Formula & Space group & Case & Method & Remark & Result \\
\hline
Si & - & selenium–fluorine defect pair (Se(Si)–F(i)), total magnetic moment 0 μB for q = +1 and 1 μB for q = 0 & HSE06 & it has rearranged away from the named sites; depends on the cell's size; such values missed their lab check & emission linewidth at 0 K for hole capture by the 0 charge state 0.05 eV \\
hexagonal La2O3 & P-3m1 & scandium atom occupying a lanthanum lattice site, total magnetic moment 1 μB for q = +1 and 0 μB for q = 0 & HISS & such values missed their lab check & spectral width of the emission at T = 0 K (e⁻ capture, initial q = +1) 0.48 eV \\
α-Al2O3 & R-3c & Si on Al's site next to interstitial H, net spin 1 μB at charge +1 and 0 μB at charge 0, in a metastable form at charge 0 & r²SCAN & one charge is never the lowest (negative U); such values missed their lab check & spectral width of the emission at T = 0 K (e⁻ capture, initial q = +1) 0.82 eV; emission linewidth at 0 K for hole capture by the 0 charge state 0.84 eV \\
baddeleyite-type HfO2 & - & nitrogen–vacancy defect pair (N(O)–V(O)), first O site 3-coordinate by Hf, mean 2.08 Å, second O site 3-coordinate by Hf, mean 2.08 Å, spin-only moments 0 μB (charge +3) and 1 μB (charge +2), charge +2 in a higher-lying local minimum & r²SCAN & one charge is never the lowest (negative U); the host also self-traps holes; such values missed their lab check & emission linewidth at 0 K for hole capture by the +2 charge state 0.49 eV \\
MgO & Fm-3m & Os on Mg's site, net spin 1 μB at charge +1 and 0 μB at charge 0 & HSE06 & such values missed their lab check & spectral width of the emission at T = 0 K (e⁻ capture, initial q = +1) 0.74 eV \\
zinc-blende GaP & F-43m & vacancy of P, net spin 1 μB at charge +2 and 0 μB at charge +1 & HISS & one charge is never the lowest (negative U); such values missed their lab check & spectral width of the emission at T = 0 K (e⁻ capture, initial q = +2) 0.16 eV \\
4H-SiC & - & complex formed by a vanadium atom occupying a silicon lattice site and a carbon monovacancy, on the C h site and the Si h site, net spin polarization 2 μB in the +1 charge state and 1 μB in the 0 charge state & HSE06 & the spin is unsure; such values missed their lab check & emission linewidth at 0 K for hole capture by the 0 charge state 0.39 eV \\
HfZrO4 & Pc & scandium–vacancy defect pair (Sc(Hf)–V(O)), O site, 2 Hf + 1 Zr neighbours at a mean 2.11 Å, net moment 1 μB at charge 0 and 0 μB at charge -1, metastable form at charge -1 & HSE06 & the host also self-traps holes; such values missed their lab check & emission linewidth at 0 K for hole capture by the -1 charge state 0.50 eV \\
cubic BAs & F-43m & arsenic monovacancy, total magnetic moment 1 μB for q = 0 and 0 μB for q = -1 & HSE06 & the same atoms are lower as another defect; the spin is unsure; may be a broken-symmetry spin state; such values missed their lab check & spectral width of the emission at T = 0 K (e⁻ capture, initial q = 0) 0.10 eV; emission linewidth at 0 K for hole capture by the -1 charge state 0.10 eV \\
diamond (C) & - & niobium at a substitutional site, total magnetic moment 0 μB for q = +1 and 1 μB for q = 0 & r²SCAN & such values missed their lab check & spectral width of the emission at T = 0 K (e⁻ capture, initial q = +1) 0.17 eV \\
ZnTe & - & zinc monovacancy, total magnetic moment 1 μB for q = -1 and 0 μB for q = -2 & r²SCAN & depends on the cell's size; such values missed their lab check & spectral width of the emission at T = 0 K (e⁻ capture, initial q = -1) 0.09 eV; emission linewidth at 0 K for hole capture by the -2 charge state 0.08 eV \\
β-Ga2O3 & C2/m & titanium–vacancy defect pair (Ti(Ga)–V(O)), 6 O around the Ga site (mean 2.00 Å) and 4 Ga around the O site (mean 2.01 Å), M = 0 μ_B for charge +3, 1 μ_B for charge +2 & DD-r²SCAN & one charge is never the lowest (negative U); the pair isn't bound at some charges; the host also self-traps holes; such values missed their lab check & emission linewidth at 0 K for hole capture by the +2 charge state 0.59 eV \\
Ge & - & indium-vacancy complex (In(Ge)–V(Ge)), total magnetic moment 1 μB for q = -2 and 0 μB for q = -3 & DD-r²SCAN & it has rearranged away from the named sites; depends on the cell's size; such values missed their lab check & spectral width of the emission at T = 0 K (e⁻ capture, initial q = -2) 0.05 eV; emission linewidth at 0 K for hole capture by the -3 charge state 0.04 eV \\
cassiterite (SnO2) & - & chromium atom occupying a tin lattice site, total magnetic moment 2 μB for q = 0 and 3 μB for q = -1 & DD-r²SCAN & such values missed their lab check & spectral width of the emission at T = 0 K (e⁻ capture, initial q = 0) 0.60 eV; emission linewidth at 0 K for hole capture by the -1 charge state 0.57 eV \\
monoclinic ZrO2 & - & carbon interstitial defect, μ_tot(q = -1) = 1 μB, μ_tot(q = -2) = 0 μB, q = -1 in a metastable atomic configuration & DD-r²SCAN & one charge is never the lowest (negative U); the host also self-traps holes; such values missed their lab check & emission linewidth at 0 K for hole capture by the -2 charge state 0.55 eV \\
cubic Y2O3 & - & silicon atom occupying an yttrium lattice site, Y site type: 6 × O at mean 2.28 Å, spin polarization 1 μB at q = +2 and 0 μB at q = +1 & DD-r²SCAN & such values missed their lab check & spectral width of the emission at T = 0 K (e⁻ capture, initial q = +2) 0.57 eV \\
β-Si3N4 & P63/m & C on Si's site next to Ti on Si's site, net spin 0 μB at charge 0 and 1 μB at charge -1, in a metastable form at charge 0 & HISS & such values missed their lab check & spectral width of the emission at T = 0 K (e⁻ capture, initial q = 0) 0.62 eV; emission linewidth at 0 K for hole capture by the -1 charge state 0.60 eV \\
CdTe & - & tantalum atom occupying a cadmium lattice site, total magnetic moment 1 μB for q = +2 and 2 μB for q = +1 & r²SCAN & such values missed their lab check & spectral width of the emission at T = 0 K (e⁻ capture, initial q = +2) 0.14 eV \\
bixbyite In2O3 & Ia-3 & zinc–vacancy defect pair (Zn(In)–V(In)), In sites with 6 O ligands, mean bond length 2.18 Å, and 6 O ligands, mean bond length 2.19 Å, net spin moment 3 μB when the charge is +1 and 2 μB when it is 0 & DD-r²SCAN & the same atoms are lower as another defect; the spin is unsure; such values missed their lab check & spectral width of the emission at T = 0 K (e⁻ capture, initial q = +1) 0.48 eV \\
AlN & - & manganese atom occupying an aluminum lattice site, total magnetic moment 4 μB for q = 0 and 5 μB for q = -1 & HISS & such values missed their lab check & spectral width of the emission at T = 0 K (e⁻ capture, initial q = 0) 0.66 eV; emission linewidth at 0 K for hole capture by the -1 charge state 0.57 eV \\